Q: What does GGA-PBEsol give for a (10-10)-oriented Mg4AuZn3 surface [R-3m] (thickness t = 4.0 Å) (remark: doubtful)?
A: The density of states within about 0.2 eV of the Fermi level is 0.415 states/eV per atom.

Q: What does HSE give for FeIr2Pd [R-3m]?
A: The density of states within about 0.2 eV of the Fermi level is 0.625 states/eV per atom, the spin polarisation near the Fermi level is -13.66 % and the largest spin moment on one atom is 3.479 μB.

Q: What does GGA-PBEsol give for the (010) surface of Hf2TaNbO8 [Cmm2] (10.2 Å film) (remark: doubtful: a label or description may not fit the structure that was computed)?
A: The density of states within about 0.2 eV of the Fermi level is 0.509 states/eV per atom.

Q: What does GGA-PBEsol give for a (110) thin film of Nb8Mo (ca. 14 Å thick, outermost niobium exchanged for titanium)?
A: The density of states within about 0.2 eV of the Fermi level is 1.457 states/eV per atom, the spin polarisation near the Fermi level is 8.70 % and the largest spin moment on one atom is 0.669 μB.

Q: What does GGA-PBEsol give for a (110)-oriented Pt2AuZn3 surface [P4/mmm] (thickness t = 8.0 Å) (remark: doubtful)?
A: The density of states within about 0.2 eV of the Fermi level is 0.351 states/eV per atom.

Q: What does GGA-PBEsol give for a (11-20)-oriented Ca2LaZn2Ga2 surface [R-3m] (thickness t = 8.8 Å)?
A: The density of states within about 0.2 eV of the Fermi level is 0.781 states/eV per atom.

Q: What does GGA-PBEsol give for a (110)-oriented Sc5ZrAu4 surface [P4/mmm] (thickness t = 4.7 Å)?
A: The density of states within about 0.2 eV of the Fermi level is 1.093 states/eV per atom.

Q: What does GGA-PBEsol give for the (100) surface of SrHfIr2Al [I-4m2] (17.0 Å film) (remark: doubtful)?
A: The density of states within about 0.2 eV of the Fermi level is 0.503 states/eV per atom.

Task: estimate the r²SCAN result for a (110)-oriented ScTa4Fe5 surface [P4/mmm] (thickness t = 6.4 Å).
Answer: density of states within about 0.2 eV of the Fermi level 0.872 states/eV per atom, spin polarisation near the Fermi level -15.78 % and largest spin moment on one atom 2.378 μB

Task: estimate the vdW-DF3-opt1 result for a (100)-oriented HfVGe surface [P4/nmm] (thickness t = 7.3 Å).
Answer: density of states within about 0.2 eV of the Fermi level 0.981 states/eV per atom

Task: estimate the BEEF-vdW result for a (100)-oriented Mg5Sb surface [Cmmm] (thickness t = 4.4 Å).
Answer: density of states within about 0.2 eV of the Fermi level 0.549 states/eV per atom

Task: estimate the BEEF-vdW result for Ru2RhPt [P4mm].
Answer: density of states within about 0.2 eV of the Fermi level 1.192 states/eV per atom and mean Fermi velocity 4.523 10⁵ m/s

Q: What does r²SCAN give for a (001) thin film of AuIn (ca. 13 Å thick, outermost indium exchanged for silver)?
A: The density of states within about 0.2 eV of the Fermi level is 0.330 states/eV per atom.

Task: estimate the LDA result for a (110) thin film of Co2Pt2NiAl (thickness ≈ 8 Å).
Answer: density of states within about 0.2 eV of the Fermi level 1.229 states/eV per atom, spin polarisation near the Fermi level -43.90 % and largest spin moment on one atom 1.928 μB

Q: What does r²SCAN give for a (10-11)-oriented La2AuAl6Ge4 surface [R-3m] (thickness t = 3.7 Å)?
A: The density of states within about 0.2 eV of the Fermi level is 0.442 states/eV per atom.

Task: estimate the OFR2 result for a (001)-oriented TiVGe surface [Pnma] (thickness t = 16.0 Å).
Answer: density of states within about 0.2 eV of the Fermi level 0.790 states/eV per atom

Q: What does GGA-PBEsol give for a (11-20)-oriented Ti4Co3Pd surface [R-3m] (thickness t = 8.5 Å)?
A: The density of states within about 0.2 eV of the Fermi level is 1.054 states/eV per atom and the spin polarisation near the Fermi level is 0.60 %.

Task: estimate the HSE12s result for a (110)-oriented RuCoGa2 surface [Fm-3m] (thickness t = 4.1 Å).
Answer: density of states within about 0.2 eV of the Fermi level 0.278 states/eV per atom, spin polarisation near the Fermi level 8.56 % and largest spin moment on one atom 2.077 μB

Task: estimate the LDA result for Zr8Sn [I4/mmm].
Answer: density of states within about 0.2 eV of the Fermi level 1.036 states/eV per atom

Task: estimate the r²SCAN result for TiNb2N3 [P-6m2].
Answer: density of states within about 0.2 eV of the Fermi level 0.386 states/eV per atom

Q: What does GGA-PBEsol give for a (001) thin film of TaV5W6 (slab thickness ca. 13 Å, Miller indices {110} in the underlying cubic lattice, Hf substitution at the outermost V positions)?
A: The density of states within about 0.2 eV of the Fermi level is 0.850 states/eV per atom.

Task: estimate the r²SCAN result for a (101)-oriented BaLa2O2 surface [I4/mmm] (thickness t = 12.2 Å).
Answer: density of states within about 0.2 eV of the Fermi level 0.928 states/eV per atom

Q: What does r²SCAN give for Gd2AgZn [P4/mmm]?
A: The density of states within about 0.2 eV of the Fermi level is 0.726 states/eV per atom, the mean Fermi velocity is 3.525 10⁵ m/s, the spin polarisation near the Fermi level is 16.94 % and the largest spin moment on one atom is 7.304 μB.

Q: What does GGA-PBEsol give for the (100) surface of SrPtGa3 [I4mm] (8.7 Å film)?
A: The density of states within about 0.2 eV of the Fermi level is 0.457 states/eV per atom.